optPBE-vdW predicts that ZnBiI (#63) has a volume of 38.3 Å³ per atom. DFT (PBEsol) predicts that W2ZnO4 (#227) (-1.5% isotropic strain within the (111) plane) (remark: without LO-TO splitting) has a highest zone-center phonon of 756 cm⁻¹. MS2 gives Ga5As4Sb (R3m) (at 1.5 GPa) (remark: doubtful: the gap is so narrow that the bands may be crossed or inverted) a calculated smallest direct gap of 0.042 eV. DD-r2SCANH gives Ca2CdSe2F2 (#115) a calculated band gap of 3.78 eV. EAM (force field) gives Mo3Ni (#223) a volume of 15.3 Å³ per atom. hybrid DFT (HSE06) predicts that Hf2Ge (#140) has a lowest optical phonon at the zone centre (negative if imaginary) of 80.72 cm⁻¹. SevenNet-0 (machine-learned potential) predicts that Gd5YAg4Al2 (#139) has a shear modulus (Hill average) of 15.57 GPa, a Young's modulus (Hill average) of 43.02 GPa, a highest zone-centre vibration of the computed cell of 206.5 cm⁻¹, an energy of mixing from Y3Ag2Al and Gd3Ag2Al in the P4/mmm structure of 0.006 meV/atom, a Poisson's ratio (Hill average) of 0.381 and a longitudinal speed of sound in a polycrystal of 3.267 km/s. DFT (PBEsol) gives Gd3As2Bi (P-3m1) a transverse speed of sound in a polycrystal of 2.134 km/s and an elastic Debye temperature of 236.9 K. SCAN gives cubic perovskite BaNbO3 a calculated band gap of 0.00 eV. DFT (r2SCAN) predicts that InSnF5 (Immm) (+1.5% biaxial strain in the (001) plane, other dimensions held) (remark: without LO-TO splitting) has a highest zone-center phonon of 574 cm⁻¹. r2SCAN+D3(BJ) gives Ge2STe3 (Cm) (on the lattice of Si2STe3) a mean distance to the nearest neighbour of 2.415 Å and a mean distance from the Ge site to its first shell of neighbours of 2.244 Å. r2SCAN+SOC predicts that Pt3Al (#221) (-1.5% uniaxial deformation along [111]) has a density of states within about 0.2 eV of the Fermi level of 0.606 states/eV per atom, a mean Fermi velocity of 3.671 10⁵ m/s, an energy relative to the unstrained cell of 3.317 meV/atom and a uniaxial stress, positive in tension of -4.895 GPa.